Simulation summary

Within DFT-HSE06, the complex formed by a substitutional Zn dopant and interstitial H (Zn_Si–H_i) in Si (charge 0, spin 1/2, about C1 symmetry, nucleus: Si with 4 Si at 2.36 to 2.37 Å, 7.77 Å from the atom with the most spin) (remark: probably depends on the cell's size; the isotropic part lacks core polarization) is found to have a smallest-magnitude principal value of the ²⁹Si hyperfine tensor of -3.98 MHz, a middle principal silicon-29 HFC value by magnitude of -4.48 MHz and a largest-magnitude principal value of the ²⁹Si hyperfine tensor of -15.9 MHz.
Within DFT-HSE06, Ni on Si's site in 4H-SiC (P63mc) (4H polytype, charge -2, spin 1, on the hexagonal site of Si, about C3v symmetry, nucleus: Si with 4 C at 1.82 to 1.91 Å, 3.1 Å from the atom with the most spin, mean of 3 alike) (remark: the isotropic part lacks core polarization) is found to have a smallest-magnitude principal value of the ²⁹Si hyperfine tensor of 2.03 MHz, a middle principal silicon-29 HFC value by magnitude of 3.87 MHz and a largest-magnitude principal value of the ²⁹Si hyperfine tensor of 4.37 MHz.